formula	symmetry	theory	remark	K2ScSbTe4–K2ScSbS4 mixing energy (P2/m endmembers as reference) [meV per atom]
monoclinic ScK2SbTe3S	Pm, No. 6	r2SCAN+rVV10	doubtful: it includes the strain energy of another functional's geometry	28.32
monoclinic ScK2SbTe2S2	P2/m, No. 10	DFT-LDA	doubtful: it includes the strain energy of another functional's geometry	92.55